{"formula": "copper(II) fluoride (CuF2)", "case": "sheet", "xc": "GGA-PBE", "ionisation energy [eV]": 7.61}